Simulation summary

We ran r²SCAN on BiSb5Se4S2Te3 [P1, triclinic] (remark: doubtful) and found that its orientationally averaged effective hole mass (harmonic average) is 0.452 m₀. When a neutral vacancy on the Y sublattice (V_Y) in Zn2YBaGe2 [P6_3/mmc, hexagonal] (36-atom supercell, referenced to the pure elements) is calculated with r²SCAN, the defect formation enthalpy ΔHf is 3.23 eV. We ran LDA on ordered Sn0.5Ge0.5O2 [Pmmm, orthorhombic] (remark: doubtful: it includes the strain energy of another functional's geometry) and found that its formation energy per atom is -1.81 eV per atom. When a neutral vacancy on the In sublattice (V_In) in In4CuMg [I4/mcm, tetragonal] (periodic cell with 24 atoms) is calculated with HSE06, the N(E) within ~0.4 eV of EF is 0.324 states/eV per atom. We ran GGA-PBEsol on a neutral vacancy on the Ta sublattice (V_Ta) in Ru2TaHf3 [P4/mmm, tetragonal] (periodic cell with 24 atoms) and found that its N(E) within ~0.4 eV of EF is 0.643 states/eV per atom. When the (100) surface of Cs2MnF2Cl4 [I4/mmm] (10.3 Å film) is calculated with HSE06, the electron affinity (EA) is 5.67 eV. When a neutral Co vacancy (site 2 of 5) in Fe5Co5PtNi [Imm2] (24-atom cell) is calculated with r²SCAN (remark: doubtful: the result may have an error that comes from the set-up or the analysis), the mean radial shift ⟨Δr⟩ of the defect's first neighbours (negative if inward) is -0.050 Å. When a neutral vacancy on the Co sublattice (V_Co) in Co2CuO4 spinel (periodic cell with 28 atoms) is calculated with r²SCAN, the N(E) within ~0.4 eV of EF is 0.518 states/eV per atom, the DOS spin polarization near EF is -55.63 %, the total magnetization of the cell is 6.999 Bohr magnetons and the maximum local spin moment is 0.552 Bohr magnetons. We ran GGA-PBEsol on Ir3Sc2Y [P4/mmm, tetragonal] (remark: doubtful) and found that its N(E) within ~0.2 eV of EF is 0.293 states/eV per atom. We ran r2SCAN+rVV10 on a (10-10) slab of FeMn3Hf2 [P6_3/mmc, hexagonal] (12.5 Å slab) and found that its specific surface energy is 2.23 J m-2. We ran LDA on a (100) slab of PdLaMgSi2 [I-4m2, tetragonal] (10.4 Å slab) and found that its N(E) within ~0.2 eV of EF is 0.418 states/eV per atom. We ran TASK on a (010) slab of ordered In0.5Al0.5P0.5Sb0.5 [Cc, monoclinic] (8.5 Å slab) and found that its theoretical lowest direct bandgap is 2.107 eV.